Calculated properties

| Crystal | Space group | Functional | Remark | Result |
|---|---|---|---|---|
| tetragonal TiAl(001)/tetragonal Bi2OS2(001) | - | r2SCAN+rVV10 | this method failed a lab check: work of separation | ideal work of separation 3.50 J/m2 |
| vertical ZrSe2/Sb2Te3 heterostructure of monolayers | - | r2SCAN+rVV10 | - | interlayer binding energy 14.9 meV/Å^2; interfacial distance 3.47 angstrom; interface dipole Δ 0.209 eV |
| hexagonal InGaO3(0001)/trigonal ZrSe2(0001) stack | - | r2SCAN+rVV10 with HSE06 band edges | - | valence band offset of InGaO3 with respect to ZrSe2 -2.01 eV; conduction band offset of InGaO3 with respect to ZrSe2 0.442 eV |
| vertical WSTe/WSeS heterostructure of monolayers | - | r2SCAN+rVV10 with HSE06 band edges | - | conduction band offset of WSTe with respect to WSeS 0.966 eV |
| tetragonal CoGa3(111)/cubic Cu(111) | - | r2SCAN+rVV10 | - | ideal work of separation 2.42 J/m2; shortest interatomic distance across the interface 2.33 angstrom; ΔΦ (CoGa3 relative to Cu) -0.315 eV |
| tetragonal Ta3B2(111) contact on orthorhombic BeAl2O4(100) | - | r2SCAN+rVV10 with HSE06 band edges | this method failed a lab check: a barrier's change between two metals on one substrate | n-type barrier height 4.06 eV; p-type barrier height 4.35 eV |
| R-3 MgTiO3(10-14) on F-43m LiAlGe(110) | - | r2SCAN+rVV10 | - | ideal work of separation 1.03 J/m2; shortest interatomic distance across the interface 1.81 angstrom; interface dipole Δ -0.158 eV |
| cubic CuBr(110)/cubic BaSnO3(110) | - | r2SCAN+rVV10 | - | ideal work of separation 0.895 J/m2; shortest interatomic distance across the interface 1.91 angstrom; interface dipole Δ 0.310 eV |
| Ag(111) on La-ended La2SiO5(010) (X1 oxyorthosilicate structure) | - | r2SCAN+rVV10 | - | film–substrate separation 2.42 angstrom |
| Ti4GeN3 | P63/mmc | DFT (r2SCAN) | - | mass density 5.73 g/cm3; energy relative to competing phases 10 meV per atom; cohesive energy (E_coh) 6.24 eV/atom; total DOS at the Fermi energy 0.45 per eV per atom |
| P63/mmc NiAs(10-10) on Pbcn BiVO4(010) | - | r2SCAN+rVV10 | this method failed a lab check: work of separation | ideal work of separation 0.348 J/m2 |
| amorphous ZrO2–Tc3W interface | - | DFT (r2SCAN) | a learned potential made the glass | Φ_m,vac (separated metal slab) 4.25 eV; work of adhesion W_ad for rigid separation 2.82 J/m2 |
| NbSn on amorphous Al2O3 | - | DFT (r2SCAN) | a learned potential made the glass; this method failed a lab check: effective work function on HfO₂ | EWF 4.42 eV |
| tetragonal WSi2(001) contact on hexagonal GaN(10-10) | - | r2SCAN+rVV10 with HSE06 band edges | this method failed a lab check: a barrier's change between two metals on one substrate | n-type barrier height 0.827 eV; p-type barrier height 2.37 eV |
| orthorhombic RuP2(101)/cubic PbSe(100) | - | r2SCAN+rVV10 | - | ideal work of separation 1.06 J/m2; shortest interatomic distance across the interface 2.50 angstrom; interface dipole Δ 1.14 eV |
| WSi2N4 on In2Se3-tet | - | r2SCAN+rVV10 with HSE06 band edges | this method failed a lab check: barrier for holes | valence band offset of In2Se3-tet with respect to WSi2N4 0.211 eV |
| amorphous Al2O3–PtTa interface | - | DFT (r2SCAN) | a learned potential made the glass; this method failed a lab check: effective work function on HfO₂ | EWF 4.30 eV |
| R-3 Ba2BiSbO6(10-11) on P63mc AlN(10-10) | - | r2SCAN+rVV10 | - | ideal work of separation 1.82 J/m2; shortest interatomic distance across the interface 1.82 angstrom; interface dipole Δ -2.15 eV |
| P63/mmc InSe(0001) on Pm-3m BaZrO3(100) | - | r2SCAN+rVV10 | - | ideal work of separation 0.355 J/m2; shortest interatomic distance across the interface 3.20 angstrom; interface dipole Δ -0.0953 eV |
| Immm V3B4(001) on F-43m GaAs(110) | - | r2SCAN+rVV10 | this method failed a lab check: work of separation | ideal work of separation 2.92 J/m2 |
| Ruddlesden-Popper SnBa2O4(001) surface | I4/mmm | DFT (r2SCAN) | - | surface formation energy 0.6 J/m2 |
| Immm Li2PdO2(011) on P41212 MgAs4(101) | - | r2SCAN+rVV10 | - | ideal work of separation 0.638 J/m2; shortest interatomic distance across the interface 1.98 angstrom; interface dipole Δ -1.15 eV |
| Ba3Sb2O8 | R-3m | DFT (r2SCAN) | - | epitaxial strain on 4H-SiC(0001) at the optimal symmetry-conserving lattice match 1.4 %; area of the smallest cell lattice-matched to 4H-SiC(0001) to within 2% 33 Å²; in-plane strain for the best simple match to a 4H-SiC(0001) substrate without symmetry breaking 1.4 %; in-plane strain for the closest simple match to a 4H-SiC(0001) substrate 1.4 % |
| P-6m2 WC(11-20) on Pnma Mg2SiO4(100), fit 2 | - | r2SCAN+rVV10 | this method failed a lab check: work of separation | ideal work of separation 1.25 J/m2 |
| I4/mmm TiAl3(101) on Pna21 ZnSiN2(010), fit 2 | - | r2SCAN+rVV10 | - | shortest interatomic distance across the interface 1.89 angstrom; interface dipole Δ 0.0427 eV |
| tetragonal Zr5Te4(110)/cubic K(100) | - | r2SCAN+rVV10 | - | ideal work of separation 0.510 J/m2; shortest interatomic distance across the interface 3.28 angstrom; ΔΦ (Zr5Te4 relative to K) 1.32 eV |
| orthorhombic P(010)/tetragonal Sr2ZnN2(001) stack | - | r2SCAN+rVV10 with HSE06 band edges | - | valence band offset of P with respect to Sr2ZnN2 0.258 eV; conduction band offset of P with respect to Sr2ZnN2 -0.970 eV |
| vertical Mo0.75W0.25S2/MgAl2S4 heterostructure of monolayers | - | HSE06 with r2SCAN's spin-orbit shift | - | calculated E_g(MgAl2S4) 3.02 eV; calculated E_g(Mo0.75W0.25S2) 2.06 eV |
| amorphous ZrO2–Ba3Ni interface | - | r2SCAN with HSE06 band edges | a learned potential made the glass; doubtful | p-type barrier height 4.39 eV |
| I4/m Nb21S8(110) on Pnma SrH2(001) | - | r2SCAN+rVV10 | - | shortest interatomic distance across the interface 1.94 angstrom; interface dipole Δ 1.77 eV |
| Fm-3m Ag(111) on R-3c NdAlO3(0001), fit 4 | - | r2SCAN+rVV10 with HSE06 band edges | this method failed a lab check: a barrier's change between two metals on one substrate; 4f levels left out | n-type barrier height 1.47 eV; p-type barrier height 4.21 eV |
| rhombohedral Bi(0001) contact on cubic KZnF3(110) | - | r2SCAN+rVV10 with HSE06 band edges | this method failed a lab check: a barrier's change between two metals on one substrate | n-type barrier height 1.49 eV; p-type barrier height 4.89 eV |